DFT results

At the HSE06 level, a (10$\bar{1}$0)-oriented surface of AmCl$_{3}$ (americium trichloride) (space group No. 176) (film thickness 12.7 Å) shows an ionization energy of 8.26 eV.
At the PBEsol level, K$_{2}$PuCl$_{6}$ (space group No. 12) shows a mean distance from K to its 5 nearest neighbours of 3.212 Å.
According to r2SCAN+D3(BJ), ZrICl (space group No. 8) has a volume of 28.6 Å³/atom.
At the r2SCAN+rVV10 level, a 2D slab of 14H-plumbous iodide (2-layer) shows a mean distance to the nearest neighbour of 3.237 Å, a height between the outermost atoms of 10.84 Å and a mean spacing of the layers of 7.070 Å.
According to HSE06, Mg$_{2}$CuAs$_{2}$O$_{8}$ (space group No. 2) has a computed band gap of 4.10 eV.
At the r²SCAN level, the (10-10) surface of Ca2CuAl3 (space group P63/mmc) (4.8 Å film) shows a surface energy of 0.84 J/m2.
At the MACE-MPA-0 (machine-learned potential) level, a neutral $\mathrm{Mo_{Ti}}$ center (6-fold site) in ordered TiMoS$_{3.5}$Te$_{0.5}$ (space group No. 156) (36-atom simulation cell, with respect to the elemental phases) (remark: doubtful: it includes the strain energy of another functional's geometry) shows a formation energy of 0.57 eV.
According to PBEsol, RuNi$_{5}$ (space group No. 38) has a formation energy of 0.09 eV/atom.
According to HSE06, ordered Hg$_{0.4}$Zn$_{0.6}$Se$_{0.4}$Te$_{0.6}$ (space group No. 160) has a computed smallest direct gap of 0.741 eV.
According to PBEsol, a $\mathrm{Al_{Ga}}$ center (5-fold site) in Y$_{3}$Au$_{7}$Ga$_{4}$ (space group No. 2) (substituted fraction x = 1/8) has a substitution energy of -0.21 eV.
According to PBEsol, a (100)-oriented surface of Pd$_{2}$CuIn (space group No. 139) (film thickness 6.1 Å) has a density of states within about 0.2 eV of the Fermi level of 0.348 states/eV per atom.
At the LDA level, a (100)-oriented surface of MgNiP (space group No. 129) (film thickness 11.3 Å) shows a work function of 4.42 eV.
According to SOGGA, Hg2SeS (space group Cm) has a shear modulus (Hill average) of 14.23 GPa, a Young's modulus (Hill average) of 39.37 GPa, a highest zone-centre vibration of the computed cell of 262.7 cm⁻¹, an energy of mixing from HgSe and HgS in the P63mc structure of 5.416 meV/atom, a Poisson's ratio (Hill average) of 0.383 and a longitudinal speed of sound in a polycrystal of 3.082 km/s.
According to PET-OMAD-S (machine-learned potential), a neutral $\mathrm{Hf_{Al}}$ center (site 3 of 4) in ScHf$_{2}$Al$_{9}$ (space group No. 123) (24-atom simulation cell, with respect to the elemental phases) has a formation energy of 0.53 eV.
At the r2SCAN+SOC level, a (010)-oriented surface of Y$_{6}$PdCu$_{5}$ (space group No. 65) (film thickness 14.6 Å) shows a work function of 3.22 eV.
At the r²SCAN level, a (10$\bar{1}$0)-oriented surface of Ca$_{3}$NiIn$_{3}$Ge$_{2}$ (space group No. 189) (film thickness 6.3 Å) shows a mean distance to the nearest neighbour of 2.894 Å, a distance between the film's outermost nuclei of 5.190 Å and a shortest distance between two atoms of 2.833 Å.
At the HSE06 level, Ag$_{2}$Al$_{2}$S$_{3}$O (space group No. 5) (remark: doubtful: the cell and its end members may not have kept one structure) shows an energy of mixing from AgAlS2 and AgAlO2 in the I-42d structure of 17.20 meV/atom.
According to HSE06+D3(BJ), a neutral $\mathrm{W_{Nb}}$ center (site 2 of 2) in NbWS$_{4}$ (space group No. 160) (36-atom simulation cell, with respect to the elemental phases) (remark: doubtful: it includes the strain energy of another functional's geometry) has a formation energy of 0.78 eV.
At the HSE06 level, a (010)-oriented surface of TaNb$_{2}$Mo$_{3}$ (space group No. 38) (film thickness 9.6 Å) shows a computed band gap of 0.00 eV.
At the r²SCAN level, a (110)-oriented surface of MgPd$_{2}$Sb (space group No. 225) (film thickness 9.1 Å) shows a work function of 4.28 eV.
According to r²SCAN, a $\mathrm{Cd_{Zn}}$ center in ordered Mg$_{0.75}$Zn$_{0.25}$O (space group No. 44) (substituted fraction x = 1/4) has a lattice constant a of 3.510 Å, a lattice constant b of 17.05 Å, a lattice constant c of 6.064 Å, a mean distance from the doped site to its 5 nearest neighbours of 2.193 Å and a change in volume per atom of 2.500 %.
At the PBEsol level, a neutral $\mathrm{S_{Pd}}$ center in Pd$_{3}$Bi$_{2}$S$_{2}$ (space group No. 199) (28 atoms/cell) shows a density of states within about 0.4 eV of the Fermi level of 0.322 states/eV per atom.
According to PBEsol, In4Al2P3Sb3 (space group R3) has a formation energy of -0.11 eV/atom.
At the r2SCAN+rVV10 level, a sheet of SnBiSe (space group P3m1) (2 layers) (remark: doubtful) shows a work function of 3.53 eV.